DFT results

At the transition-state theory on r2SCAN+rVV10 level, one He atom in a-SiO2 with a low mass density (remark: not checked against measurements; the glass is a bond-switching model; may be far too high, as there is hardly a barrier; uncertain by an order of magnitude or more; a real film may be far more permeable; in some cells what the saddle joins is unconfirmed, or the top is approximate, as no saddle converged) shows a lg P at 25 °C (permeability P in mol/(m·s·Pa), dilute permeant, median over 5 cells) of -12.4, a lg P at 200 °C (permeability P in mol/(m·s·Pa), dilute permeant, median over 5 cells) of -12.4, a lg P at 400 °C (permeability P in mol/(m·s·Pa), dilute permeant, median over 5 cells) of -12.3 and a lg P at 900 °C (permeability P in mol/(m·s·Pa), dilute permeant, median over 5 cells) of -12.3.
According to r²SCAN, an In atom (with a share of the trapped electrons; neighbours O at 2.04, 2.18, 2.23, 2.34 and 2.59 Å; nearest metal Zn at 2.65 Å; 2.31 Å from the defect) at an O vacancy (charge 0; the missing O was bonded to 1 In, 1 Ga and 2 Zn; nearest metals Zn at 1.4 Å, Zn at 1.7 Å, In at 2.3 Å, Ga at 2.7 Å and Ga at 3.1 Å) in amorphous InGaZnO4 quenched at 3 K/ps (remark: a learned potential made the glass; includes a lasting rearrangement of the glass) has a ns(defect) − ns(no defect) within the same atom's sphere of 0.09.
At the rev-vdW-DF2//r2SCAN+rVV10 level, the reaction H(g) + H* → H2(g) (abstraction by a radical) at a surface Si atom on H-covered Si(001)-2×1, strained by −3.0% in its plane (2.22 nm² cell) (remark: r2SCAN+rVV10 missed its lab check on barriers; no saddle was found) shows an overall activation energy, largest rise from any state to a later one, with desorption included of 0.05 eV.
At the PBEsol ΔSCF on r2SCAN+rVV10 geometries level, a Br atom (in Br3Hf; bonded to Hf, and to Hf of the surface; one of 2 alike) of reacted HfBr4 (split into Br3Hf (on Hf and O) and Br (on Hf)) on hydroxylated (-111) surface of monoclinic HfO2 with 2.3 terminal and 2.3 bridging OH groups per nm² (coverage 0.76 × 10¹⁴ cm⁻²) (remark: its lab check passed, but had no case like this; other products may be lower) shows a BE(Br 3d5/2) relative to E_vac of the surface prior to adsorption (single-line experimental calibration) of 74.21 eV.